DFT results

At the HSE06 hybrid DFT level, Na₂Sr₃(O₂)₄ (C2/m) shows a net magnetization of 0.00 μ_B/atom.

At the DFT-LDA level, Ti₃Si₂ (P6₃mc) shows a net magnetization of 0.00 μ_B/atom.

At the r²SCAN+rVV10 level, AgAlSeS (Pna2₁) shows a net magnetization of 0.00 μ_B/atom.

According to r2SCAN meta-GGA, Hf₂TiN (P6₃/mmc) (remark: the magnetic order is undecided) has a net magnetization of 0.00 μ_B/atom.

At the r²SCAN+rVV10 level, hexagonal rhodium monoboride shows a net magnetization of 0.00 μ_B/atom.

At the r²SCAN+U level, Mn₈Sb₁₆O₃₃ (P1) shows a net magnetization of 0.00 μ_B/atom.

According to r2SCAN meta-GGA, CdSnS₂ (Pnma) has a net magnetization of 0.00 μ_B/atom.

According to r²SCAN+rVV10, Cs3C8 (P-6m2) has a net magnetization of 0.00 μ_B/atom.